Relaxed structures from a DFT study of SiHCl2 adsorbed on Si-terminated CoSi2(111) precovered with 1.3 iPr-amd per nm²

They can include metastable forms and reference structures, such as a clean host or a free molecule. Learned potentials proposed many of the starting structures, and made any amorphous part.

A slab (C16Cl2Co48H35N4Si97), relaxed in rev-vdW-DF2 with the first 72 atoms held:
202
Lattice="13.1029 0 0 -6.5515 11.3475 0 0 0 27.5" pbc="T T F"
Si 4.368 0 6
Si 10.919 0 6
Si 1.092 1.891 6
Si 7.643 1.891 6
Si -2.184 3.783 6
Si 4.368 3.783 6
Si 1.092 5.674 6
Si 7.643 5.674 6
Si -2.184 7.565 6
Si 4.368 7.565 6
Si -5.46 9.456 6
Si 1.092 9.456 6
Co 2.184 0 6.772
Co 8.735 0 6.772
Co -1.092 1.891 6.772
Co 5.46 1.891 6.772
Co 2.184 3.783 6.772
Co 8.735 3.783 6.772
Co -1.092 5.674 6.772
Co 5.459 5.674 6.772
Co -4.368 7.565 6.772
Co 2.184 7.565 6.772
Co -1.092 9.456 6.772
Co 5.459 9.456 6.772
Si 0 0 7.544
Si 6.551 0 7.544
Si 3.276 1.891 7.544
Si 9.827 1.891 7.544
Si 0 3.783 7.544
Si 6.551 3.783 7.544
Si -3.276 5.674 7.544
Si 3.276 5.674 7.544
Si 0 7.565 7.544
Si 6.551 7.565 7.544
Si -3.276 9.456 7.544
Si 3.276 9.456 7.544
Si 2.184 0 9.088
Si 8.735 0 9.088
Si -1.092 1.891 9.088
Si 5.46 1.891 9.088
Si 2.184 3.783 9.088
Si 8.735 3.783 9.088
Si -1.092 5.674 9.088
Si 5.459 5.674 9.088
Si -4.368 7.565 9.088
Si 2.184 7.565 9.088
Si -1.092 9.456 9.088
Si 5.459 9.456 9.088
Co 0 0 9.861
Co 6.551 0 9.861
Co 3.276 1.891 9.861
Co 9.827 1.891 9.861
Co 0 3.783 9.861
Co 6.551 3.783 9.861
Co -3.276 5.674 9.861
Co 3.276 5.674 9.861
Co 0 7.565 9.861
Co 6.551 7.565 9.861
Co -3.276 9.456 9.861
Co 3.276 9.456 9.861
Si 4.368 0 10.633
Si 10.919 0 10.633
Si 1.092 1.891 10.633
Si 7.643 1.891 10.633
Si -2.184 3.783 10.633
Si 4.368 3.783 10.633
Si 1.092 5.674 10.633
Si 7.643 5.674 10.633
Si -2.184 7.565 10.633
Si 4.368 7.565 10.633
Si -5.46 9.456 10.633
Si 1.092 9.456 10.633
Si 0.005 0.006 12.19
Si 6.56 0 12.178
Si 3.274 1.907 12.176
Si 9.831 1.888 12.178
Si 0.007 3.792 12.182
Si 6.553 3.787 12.192
Si -3.285 5.688 12.176
Si 3.276 5.668 12.181
Si 0.001 7.569 12.192
Si 6.562 7.567 12.18
Si -3.281 9.457 12.181
Si 3.283 9.455 12.177
Co 4.365 0.012 12.91
Co 1.102 1.912 12.947
Co 7.657 1.877 12.949
Co -2.187 3.795 12.909
Co -2.199 7.57 12.947
Co 4.377 7.56 12.913
Co 1.111 9.464 12.947
Co 4.362 11.342 12.949
Co 4.355 3.791 12.971
Co 1.097 5.671 12.951
Co 7.647 5.694 12.968
Co -5.452 9.457 12.951
Si 2.188 0.016 13.706
Si -1.091 1.895 13.674
Si 5.462 1.9 13.681
Si 8.731 3.79 13.681
Si -1.098 5.681 13.702
Si 5.465 5.674 13.725
Si 2.193 7.559 13.709
Si -1.085 9.462 13.671
Si 5.468 9.45 13.713
Si 2.182 3.791 13.782
Si -4.367 7.575 13.781
Si 2.193 11.341 13.767
Si 4.381 0.011 15.19
Si 10.909 3.781 15.188
Si 4.374 7.561 15.184
Si 7.674 1.849 15.256
Si 1.105 1.912 15.259
Si 4.34 3.783 15.289
Si 1.087 5.675 15.255
Si 7.656 5.703 15.288
Si -2.204 7.569 15.261
Si 1.14 9.447 15.26
Si -5.454 9.467 15.254
Si 4.36 11.304 15.262
Co 2.203 0.031 16.018
Co 5.479 1.872 15.965
Co 11.998 1.861 15.959
Co 8.748 3.764 15.966
Co -1.123 5.676 16.009
Co 5.461 5.669 16.049
Co 2.206 7.53 16.024
Co 5.484 9.419 16.028
Co -1.052 9.456 15.957
Co 2.143 3.794 16.168
Co -4.358 7.613 16.166
Co 2.216 11.304 16.233
Si 0.006 0.004 16.648
Si 9.862 1.934 16.647
Si -0.118 3.755 16.581
Si 6.564 3.769 16.622
Si -0.002 7.565 16.645
Si -3.184 9.547 16.583
Si -0.041 11.341 16.644
Si 3.288 1.892 16.735
Si -3.275 5.672 16.724
Si 3.334 9.361 16.7
Si 3.341 5.727 16.765
Si 6.48 7.531 16.77
N 2.646 4.534 18.057
N 7.867 7.545 18.069
H 0.804 5.47 18.2
H -5.166 9.609 18.182
Si 8.733 0.024 18.484
N 3.612 2.444 18.521
N 9.227 5.682 18.519
H 4.166 0.49 18.788
C 3.507 3.712 18.828
H -2.42 4.265 18.765
C 8.187 6.406 18.849
C 1.525 5.085 18.94
C 7.927 8.804 18.935
H 8.073 1.195 19.119
H 0.678 3.068 19.099
H -3 8.58 19.099
H 6.191 2.008 19.329
H 2.503 7.008 19.322
H 5.77 8.877 19.319
C 4.113 1.379 19.444
H 8.386 3.225 19.379
C 9.944 4.743 19.436
Cl 10.587 0.079 19.562
Cl 1.191 9.805 19.566
C 0.861 3.956 19.725
C -3.867 8.862 19.717
C 1.874 6.271 19.842
C 6.72 9.088 19.832
H 5.303 4.013 19.922
H 4.241 5.434 19.852
H 6.35 6.589 19.913
C 4.261 4.346 19.957
C 7.316 6.092 20.027
H -1.725 6.297 19.987
H 2.073 0.891 20.057
C 5.498 1.567 20.056
C 9.134 3.62 20.078
H -0.107 4.304 20.104
H 7.152 5.013 20.084
H 0.934 6.79 20.089
H -3.708 9.89 20.066
H 6.715 10.167 20.052
H 5.894 0.576 20.319
H 9.82 2.792 20.313
C 3.047 1.126 20.511
C -2.399 5.574 20.471
H 1.466 3.654 20.594
H -3.889 8.213 20.606
H 2.344 5.978 20.791
H 6.752 8.56 20.795
H 3.853 4.075 20.945
H 5.484 2.175 20.972
H 8.646 3.923 21.016
H 7.767 6.413 20.981
H 3.362 0.282 21.142
H -1.806 4.903 21.11
H -3.089 6.122 21.129
H 2.925 1.998 21.17

A slab (C16Cl2Co48H35N4Si97), relaxed in rev-vdW-DF2 with the first 72 atoms held:
202
Lattice="13.1029 0 0 -6.5515 11.3475 0 0 0 27.5" pbc="T T F"
Si 4.368 0 6
Si 10.919 0 6
Si 1.092 1.891 6
Si 7.643 1.891 6
Si -2.184 3.783 6
Si 4.368 3.783 6
Si 1.092 5.674 6
Si 7.643 5.674 6
Si -2.184 7.565 6
Si 4.368 7.565 6
Si -5.46 9.456 6
Si 1.092 9.456 6
Co 2.184 0 6.772
Co 8.735 0 6.772
Co -1.092 1.891 6.772
Co 5.46 1.891 6.772
Co 2.184 3.783 6.772
Co 8.735 3.783 6.772
Co -1.092 5.674 6.772
Co 5.459 5.674 6.772
Co -4.368 7.565 6.772
Co 2.184 7.565 6.772
Co -1.092 9.456 6.772
Co 5.459 9.456 6.772
Si 0 0 7.544
Si 6.551 0 7.544
Si 3.276 1.891 7.544
Si 9.827 1.891 7.544
Si 0 3.783 7.544
Si 6.551 3.783 7.544
Si -3.276 5.674 7.544
Si 3.276 5.674 7.544
Si 0 7.565 7.544
Si 6.551 7.565 7.544
Si -3.276 9.456 7.544
Si 3.276 9.456 7.544
Si 2.184 0 9.088
Si 8.735 0 9.088
Si -1.092 1.891 9.088
Si 5.46 1.891 9.088
Si 2.184 3.783 9.088
Si 8.735 3.783 9.088
Si -1.092 5.674 9.088
Si 5.459 5.674 9.088
Si -4.368 7.565 9.088
Si 2.184 7.565 9.088
Si -1.092 9.456 9.088
Si 5.459 9.456 9.088
Co 0 0 9.861
Co 6.551 0 9.861
Co 3.276 1.891 9.861
Co 9.827 1.891 9.861
Co 0 3.783 9.861
Co 6.551 3.783 9.861
Co -3.276 5.674 9.861
Co 3.276 5.674 9.861
Co 0 7.565 9.861
Co 6.551 7.565 9.861
Co -3.276 9.456 9.861
Co 3.276 9.456 9.861
Si 4.368 0 10.633
Si 10.919 0 10.633
Si 1.092 1.891 10.633
Si 7.643 1.891 10.633
Si -2.184 3.783 10.633
Si 4.368 3.783 10.633
Si 1.092 5.674 10.633
Si 7.643 5.674 10.633
Si -2.184 7.565 10.633
Si 4.368 7.565 10.633
Si -5.46 9.456 10.633
Si 1.092 9.456 10.633
Si 0.002 0.007 12.192
Si 6.555 0.001 12.178
Si 3.269 1.908 12.177
Si 9.826 1.889 12.179
Si 0.004 3.789 12.182
Si 6.546 3.786 12.193
Si 3.272 5.666 12.181
Si 9.817 5.683 12.176
Si -0.001 7.564 12.191
Si 6.561 7.565 12.18
Si -3.285 9.454 12.182
Si 3.282 9.456 12.175
Co 4.359 0.012 12.906
Co 7.649 1.877 12.948
Co -2.189 3.792 12.912
Co -2.201 7.564 12.944
Co 4.376 7.56 12.911
Co 1.109 9.463 12.94
Co 4.358 11.345 12.949
Co 1.1 1.912 12.955
Co 4.348 3.789 12.976
Co 1.093 5.666 12.954
Co 7.646 5.69 12.965
Co -5.456 9.455 12.952
Si 2.181 0.014 13.709
Si -1.093 1.894 13.681
Si 5.454 1.899 13.689
Si 8.729 3.787 13.681
Si -1.101 5.678 13.709
Si 5.462 5.673 13.72
Si 2.191 7.557 13.698
Si -1.09 9.461 13.658
Si 5.465 9.452 13.712
Si 2.178 3.789 13.794
Si -4.371 7.571 13.779
Si 2.188 11.342 13.762
Si 4.365 0.009 15.186
Si 10.906 3.778 15.194
Si 4.37 7.563 15.18
Si 1.136 9.443 15.247
Si 1.108 1.914 15.275
Si 7.656 1.856 15.252
Si 4.329 3.779 15.3
Si 1.08 5.673 15.257
Si 7.656 5.695 15.285
Si -2.211 7.56 15.256
Si -5.459 9.46 15.256
Si 4.351 11.307 15.262
Co -1.062 9.452 15.935
Co 2.196 0.023 16.022
Co 5.454 1.87 15.979
Co 11.994 1.86 15.967
Co 8.74 3.757 15.965
Co -1.126 5.672 16.023
Co 5.465 5.67 16.038
Co 2.201 7.533 16.007
Co 5.475 9.422 16.027
Co 2.137 3.796 16.19
Co -4.361 7.599 16.164
Co 2.202 11.309 16.226
Si 13.1 0 16.646
Si 9.855 1.93 16.649
Si -0.123 3.751 16.603
Si 6.551 3.761 16.631
Si -0.008 7.574 16.634
Si -3.19 9.533 16.579
Si -0.045 11.332 16.596
Si 3.348 5.732 16.739
Si 9.823 5.661 16.738
Si 3.323 9.366 16.697
Si 3.273 1.874 16.803
Si 6.471 7.536 16.759
N 2.638 4.595 18.063
N 7.844 7.529 18.057
H 0.851 5.633 18.169
H -5.105 9.587 18.226
Si 8.65 0.044 18.476
N 9.169 5.644 18.521
N 3.443 2.454 18.631
H -2.027 11.175 18.699
H 10.573 4.178 18.798
C 8.122 6.367 18.822
C 3.423 3.744 18.871
C 1.551 5.241 18.925
C 7.94 8.763 18.956
H 7.909 1.188 19.087
H -3.002 8.453 19.128
H 0.514 3.327 19.17
H 2.645 7.115 19.221
H 1.976 0.298 19.256
H 5.737 0.98 19.317
H 8.224 3.199 19.312
H 5.78 8.886 19.308
C 9.825 4.67 19.447
C 4.775 0.499 19.535
Cl 1.14 9.8 19.538
Cl 10.485 0.142 19.589
C 3.69 1.528 19.779
C 0.812 4.206 19.763
H 4.418 5.388 19.775
C 1.983 6.435 19.776
C -3.865 8.72 19.759
C 6.726 9.064 19.841
H 6.931 4.97 19.886
C 7.193 6.03 19.948
H 6.279 6.622 19.864
C 8.954 3.568 20.044
C 4.195 4.344 20.011
H 1.079 7.015 20.017
C 2.334 0.893 20.109
H 5.137 3.796 20.149
H -1.849 6.191 20.098
H 6.741 10.138 20.085
H -0.099 4.669 20.16
H -3.668 9.704 20.196
H 1.576 1.654 20.333
H 9.604 2.721 20.306
H -1.65 11.229 20.438
C -2.536 5.451 20.532
H 3.99 2.141 20.639
H 1.408 3.868 20.625
H -3.928 8.002 20.59
H 2.452 6.151 20.728
H 6.731 8.514 20.793
H 7.644 6.21 20.938
H 2.44 0.244 20.99
H 8.434 3.884 20.96
H 3.644 4.32 20.965
H -1.963 4.745 21.15
H -3.237 5.972 21.201

A slab (C16Cl2Co48H35N4Si97), relaxed in rev-vdW-DF2 with the first 72 atoms held:
202
Lattice="13.1029 0 0 -6.5515 11.3475 0 0 0 27.5" pbc="T T F"
Si 4.368 0 6
Si 10.919 0 6
Si 1.092 1.891 6
Si 7.643 1.891 6
Si -2.184 3.783 6
Si 4.368 3.783 6
Si 1.092 5.674 6
Si 7.643 5.674 6
Si -2.184 7.565 6
Si 4.368 7.565 6
Si -5.46 9.456 6
Si 1.092 9.456 6
Co 2.184 0 6.772
Co 8.735 0 6.772
Co -1.092 1.891 6.772
Co 5.46 1.891 6.772
Co 2.184 3.783 6.772
Co 8.735 3.783 6.772
Co -1.092 5.674 6.772
Co 5.459 5.674 6.772
Co -4.368 7.565 6.772
Co 2.184 7.565 6.772
Co -1.092 9.456 6.772
Co 5.459 9.456 6.772
Si 0 0 7.544
Si 6.551 0 7.544
Si 3.276 1.891 7.544
Si 9.827 1.891 7.544
Si 0 3.783 7.544
Si 6.551 3.783 7.544
Si -3.276 5.674 7.544
Si 3.276 5.674 7.544
Si 0 7.565 7.544
Si 6.551 7.565 7.544
Si -3.276 9.456 7.544
Si 3.276 9.456 7.544
Si 2.184 0 9.088
Si 8.735 0 9.088
Si -1.092 1.891 9.088
Si 5.46 1.891 9.088
Si 2.184 3.783 9.088
Si 8.735 3.783 9.088
Si -1.092 5.674 9.088
Si 5.459 5.674 9.088
Si -4.368 7.565 9.088
Si 2.184 7.565 9.088
Si -1.092 9.456 9.088
Si 5.459 9.456 9.088
Co 0 0 9.861
Co 6.551 0 9.861
Co 3.276 1.891 9.861
Co 9.827 1.891 9.861
Co 0 3.783 9.861
Co 6.551 3.783 9.861
Co -3.276 5.674 9.861
Co 3.276 5.674 9.861
Co 0 7.565 9.861
Co 6.551 7.565 9.861
Co -3.276 9.456 9.861
Co 3.276 9.456 9.861
Si 4.368 0 10.633
Si 10.919 0 10.633
Si 1.092 1.891 10.633
Si 7.643 1.891 10.633
Si -2.184 3.783 10.633
Si 4.368 3.783 10.633
Si 1.092 5.674 10.633
Si 7.643 5.674 10.633
Si -2.184 7.565 10.633
Si 4.368 7.565 10.633
Si -5.46 9.456 10.633
Si 1.092 9.456 10.633
Si 0.022 0.015 12.181
Si 6.552 0.012 12.182
Si 3.268 1.903 12.172
Si 9.832 1.875 12.182
Si -0.016 3.789 12.185
Si 6.536 3.781 12.186
Si 3.282 5.696 12.182
Si 9.82 5.665 12.172
Si 0.001 7.559 12.182
Si 6.575 7.556 12.183
Si -3.292 9.459 12.185
Si 3.285 9.46 12.174
Co 4.354 0.012 12.92
Co 7.648 1.9 12.948
Co 1.099 5.67 12.948
Co -2.196 7.558 12.918
Co 4.395 7.591 12.95
Co 1.099 9.459 12.913
Co 1.103 1.919 12.956
Co 4.335 3.794 12.957
Co 10.888 3.776 12.956
Co 7.654 5.653 12.953
Co 7.637 9.461 12.954
Co 4.394 11.329 12.951
Si 2.182 0.015 13.725
Si 8.748 0 13.696
Si -1.09 1.895 13.69
Si 5.447 1.898 13.683
Si -1.102 5.671 13.68
Si 5.462 5.676 13.686
Si 2.198 7.57 13.695
Si 8.734 7.556 13.722
Si -1.093 9.459 13.669
Si 2.17 3.799 13.781
Si 8.721 3.771 13.776
Si 5.489 9.46 13.777
Si 7.647 1.867 15.247
Si 1.095 5.699 15.248
Si -2.19 7.582 15.223
Si 1.119 9.457 15.207
Si -2.188 11.333 15.223
Si 1.123 1.934 15.263
Si 4.3 3.773 15.264
Si 10.852 3.792 15.262
Si 7.675 5.633 15.262
Si 4.418 7.636 15.255
Si -5.433 9.457 15.259
Si 4.419 11.279 15.256
Co 2.199 0.022 16.042
Co 5.437 1.87 15.966
Co 12.001 1.891 15.975
Co -1.115 5.697 15.962
Co 5.447 5.675 15.971
Co -4.354 7.545 16.039
Co 2.226 7.568 15.998
Co -1.08 9.457 15.959
Co 2.226 11.345 15.999
Co 2.137 3.814 16.188
Co 8.688 3.75 16.184
Co 5.527 9.457 16.266
Si -0.111 3.783 16.579
Si 6.442 3.786 16.576
Si 0.019 7.597 16.591
Si 0.019 11.318 16.593
Si 0.04 0.094 16.66
Si 9.898 1.828 16.698
Si 3.346 5.739 16.7
Si 6.591 7.473 16.654
Si -3.254 9.458 16.656
Si 3.257 9.457 16.719
Si 3.266 1.896 16.81
Si 9.817 5.671 16.806
H 7.434 1.848 18.122
N 9.193 2.926 18.063
N 2.641 4.636 18.064
H 0.882 5.715 18.122
Si 6.045 9.454 18.478
N 3.423 2.486 18.643
N 9.974 5.078 18.639
H -2.229 7.781 18.637
H -2.231 11.13 18.639
C 8.132 2.203 18.899
C 3.391 3.774 18.899
C 9.942 3.79 18.897
C 1.58 5.36 18.9
H 7.496 9.457 18.856
H 9.309 0.367 19.101
H -0.916 6.702 19.149
H 2.76 7.196 19.103
H 1.894 0.354 19.247
H 5.635 0.861 19.151
H 0.427 3.534 19.235
H 6.98 4.03 19.233
H 8.446 7.212 19.239
C -1.882 7.124 19.448
C 4.67 0.439 19.451
C 8.59 0.965 19.673
C 2.038 6.599 19.674
Cl 5.352 7.84 19.734
Cl 5.345 11.061 19.738
H 7.709 0.324 19.839
C 3.654 1.522 19.765
H 10.991 2.172 19.793
C 7.368 3.166 19.795
C 0.816 4.398 19.797
H 4.44 5.393 19.794
C -2.899 6.042 19.761
H 1.158 7.241 19.837
C 2.293 0.907 20.11
C 10.645 3.176 20.072
C 4.094 4.39 20.073
C 8.843 6.659 20.103
H 6.52 2.615 20.226
H -0.031 4.95 20.229
H -1.735 7.747 20.345
H -1.735 11.163 20.347
H 1.558 1.669 20.399
H -1.591 3.771 20.367
H 4.961 3.795 20.369
H 8.107 5.898 20.391
H 4.005 2.099 20.632
H 7.968 3.536 20.64
H 1.417 4.029 20.641
H -2.55 5.465 20.629
H 9.018 1.195 20.657
H 2.465 6.369 20.659
H 2.412 0.201 20.945
H -4.142 7.366 20.938
H 9.994 3.075 20.953
H 3.443 4.491 20.955
